| compound | symmetry | functional | result |
|---|---|---|---|
| rhombohedral Cs₂LiTi₃F₁₂ | R3̄m | r²SCAN+U shifted to the HSE06 gap | refractive index at long wavelengths 1.51; electronic permittivity 2.27; refractive index at 589 nm 1.52; birefringence at long wavelengths 0.052; birefringence at 589 nm 0.053; Abbe number 53 |
| monoclinic SrFeO₂Cl | C2/m | r²SCAN+U shifted to the HSE06 gap | refractive index at long wavelengths 1.85; electronic permittivity 3.44; refractive index at 589 nm 1.91; birefringence at long wavelengths 0.109; birefringence at 589 nm 0.140; Abbe number 22 |
| Ag2MnCr2S6 | C2/m | r²SCAN shifted to the HSE06 gap | refractive index at long wavelengths 3.03; electronic permittivity 9.21; refractive index at 589 nm 3.15; birefringence at long wavelengths 0.209; birefringence at 589 nm 0.958; onset of direct absorption at 1 per μm 1.41 eV |
| orthorhombic RbK₂LiPb₄ | Cmcm | r²SCAN shifted to the HSE06 gap with spin–orbit coupling | refractive index at long wavelengths 3.93; electronic permittivity 15.4; refractive index at 589 nm 3.06; birefringence at long wavelengths 0.834; birefringence at 589 nm 0.863; onset of direct absorption at 1 per μm 0.63 eV |
| perovskite InCrO₃ | - | r²SCAN+U shifted to the HSE06 gap | refractive index at long wavelengths 2.18; electronic permittivity 4.74; refractive index at 589 nm 2.24; birefringence at long wavelengths 0.024; birefringence at 589 nm 0.018; Abbe number 26 |
| cubic K₂CuAsBr₆ | Fm3̄m | r²SCAN+rVV10 shifted to the HSE06 gap | refractive index at long wavelengths 2.63; electronic permittivity 6.93; refractive index at 589 nm 3.49; onset of direct absorption at 1 per μm 2.31 eV; calculated onset above band gap 1.39 eV; onset of direct absorption at 10 per μm 2.31 eV |
| KVTeO6 | P-31c | r²SCAN shifted to the HSE06 gap | refractive index at long wavelengths 2.01; electronic permittivity 4.03; refractive index at 589 nm 2.10; birefringence at long wavelengths 0.187; birefringence at 589 nm 0.224; Abbe number 13 |
| monoclinic C₁₃H₁₄ClN | P2₁ | r²SCAN+rVV10 shifted to the HSE06 gap | refractive index at long wavelengths 1.79; electronic permittivity 3.22; refractive index at 589 nm 1.86; birefringence at long wavelengths 0.148; birefringence at 589 nm 0.178; Abbe number 16 |